formula; symmetry; case; theory; N↑ − N↓ summed over all Al atoms [electrons]; N↑ − N↓ summed over all Hf atoms [electrons]; N↑ − N↓ summed over all N atoms [electrons]; N↑ − N↓ summed over all O atoms [electrons]; N↑ − N↓ summed over all Zr atoms [electrons]
HfZrO4 (hafnium zirconate); Pc; defect pair of a substitutional aluminum impurity at the hafnium site and a substitutional nitrogen impurity at the oxygen site, ferroelectric orthorhombic phase with alternating (001) planes of Hf and Zr, q = +1, S = 1/2, at the O site neighboring 2 Hf and 1 Zr at 2.11 Å on average, near-C1 symmetry; r2SCAN on HSE06 geometries; -0.01; 0.01; 0.80; 0.20; 0.00